First-principles data

With MACE-MPA-0 (machine-learned potential), we obtain for BaCaRu2O6 (space group Fm-3m) a formation energy of -1.82 eV per atom. Calculations on Pd4SiGe3 (space group Pm) with PBE (remark: doubtful: it includes the strain energy of another functional's geometry) yield a formation energy of -0.46 eV per atom. Calculations on RuNiSi4 (space group P4/mmm) with PET-OMat-S (machine-learned potential) yield a formation energy of -0.35 eV per atom. Calculations on Pt2AuAg (space group C2/m) with WC (remark: doubtful: it includes the strain energy of another functional's geometry) yield a formation energy of 0.00 eV per atom.